## quartz (silica) in P3221, oxygen-site tellurium, total spin moment of 2 μB in the +2 charge state and 1 μB in the +1 charge state, with a metastable structure in the +2 charge state
HSE results
remark: one vibration describes it poorly; such values missed their lab check
HR factor, q = +2, starting at the q = +1 geometry: 40
accepting-mode phonon energy ħΩ for charge state +2, along the +2/+1 configuration coordinate: 51 meV
HR factor, q = +1, starting at the q = +2 geometry: 46
accepting-mode phonon energy ħΩ for charge state +1, along the +2/+1 configuration coordinate: 32 meV

## o-hafnium oxide in Pca21, hafnium vacancy, total spin moment of 0 μB in the -2 charge state and 1 μB in the -3 charge state, with a metastable structure in the -3 charge state
HSE results
remark: a lower electronic state was found; one charge is never the lowest (negative U); one vibration describes it poorly; from an extrapolated curve; such values missed their lab check
HR factor, q = -3, starting at the q = -2 geometry: 94